DFT results

| compound | system | theory | remark | valence band maximum below the vacuum level [eV] |
|---|---|---|---|---|
| WTe₂ (tungsten telluride) | two-dimensional crystal | r2SCAN | - | 4.9 |
| HfSnS4 | sheet | LDA | - | 6.8 |
| As₂O₃ | two-dimensional crystal | PBEsol | - | 6.2 |
| Sn₂BiPCl₂ | two-dimensional crystal | r2SCAN | doubtful | 4.8 |
| Mo₃S₄Se₂ | two-dimensional crystal | HSE06@PBE | doubtful | 6.1 |
| Zr4S5Se3 | sheet | PBE | - | 5.8 |
| BiSb₃S₆ | two-dimensional crystal, -0.8% in-plane biaxial strain | PBE+D3(BJ) | - | 5.8 |
| GaS (gallium sulfide) | two-dimensional crystal | r2SCAN | - | 6.4 |
| MnBi₂Te₄ (manganese bismuth telluride) | two-dimensional crystal | PBE+U | - | 4.9 |
| ordered In₀.₇₅Ga₀.₂₅Se₀.₇₅S₀.₂₅ | two-dimensional crystal, -1.5% in-plane biaxial strain | r2SCAN | doubtful | 6.4 |
| AgP₂BiSe₆ | two-dimensional crystal, -3% in-plane biaxial strain | PBE | doubtful | 5.6 |
| ordered SnS₁.₂₅Se₀.₇₅ | two-dimensional crystal, uniaxially strained in-plane by +1%, normal to a shortest lattice vector | PW91 | doubtful | 6.2 |
| HfSeTe | two-dimensional crystal, +4.8% in-plane biaxial strain | PBE | doubtful | 5.1 |
| MgPb₂O₃ (magnesium lead oxide) | two-dimensional crystal, with the lattice vectors of MgSn₂O₃ | PBE+D3(BJ) | - | 4.6 |
| ZrSSe | sheet | r2SCAN | doubtful | 6.2 |
| SnBiSbS4 | sheet | r2SCAN | doubtful | 6.0 |
| MoS₂ (molybdenum sulfide) | two-dimensional crystal, uniaxially strained in-plane by +1.6%, normal to a shortest lattice vector | r2SCAN | - | 6.1 |
| CaZnCl₄ (calcium zinc chloride) | two-dimensional crystal | r2SCAN+D3(BJ) | - | 8.3 |
| HfSe₂ (hafnium selenide) | two-dimensional crystal, ΔL/L0 = +2.4% along the in-plane direction orthogonal to a shortest lattice vector, other dimensions clamped | PBEsol | - | 5.5 |
| ordered Sn₀.₇₅Ge₀.₂₅Te | two-dimensional crystal | HSE06@PBE | doubtful | 4.3 |
| BiSbSeTe₂ | two-dimensional crystal, uniaxially strained by -1.5% along a shortest lattice vector | PBEsol | - | 5.1 |
| PbSe (lead selenide) | two-dimensional crystal, -2% in-plane biaxial strain | HSE06 | - | 4.4 |
| CdTeMoO₆ | two-dimensional crystal | PBE | - | 7.8 |
| Sb₂Se₃ | two-dimensional crystal | PBEsol | - | 5.4 |
| InCl₃ (indium chloride) | two-dimensional crystal | PBE0@PBE | - | 9.6 |
| SnO (tin oxide) | two-dimensional crystal | rSCAN | - | 5.8 |
| GaSe (gallium selenide) | two-dimensional crystal, with the lattice vectors of GaTe | PBE+D3(BJ) | - | 5.6 |
| AgBr (silver bromide) | two-dimensional crystal | r2SCAN | - | 6.7 |
| Pt3S3Te2Se | sheet, +1% biaxial strain in its plane | r2SCAN+rVV10 | doubtful | 5.2 |
| WS2 | sheet | PBE | - | 5.7 |
| BiInSe3 | sheet, +1.5% biaxial strain in its plane | TPSS | doubtful | 5.9 |
| PbI₂ (lead iodide) | two-dimensional crystal | LDA | - | 6.4 |